m-Hf₀.₅Zr₀.₅O₂ (001) slab in vacuum (P21/c, 6 cation layers), Hf and Zr in alternate planes, 2×1 cell, bare, doped with 1 Ca for Hf and 1 O vacancy per 53 Å² cell, dopants in the second cation layer at the face with the lower vacuum level before doping | LDA on r2SCAN+rVV10 geometries (remark: the same calculation in r2SCAN+rVV10 missed its lab check) | energy change on moving Ca from the film's middle to the site, negative if favorable: -0.467 eV per Ca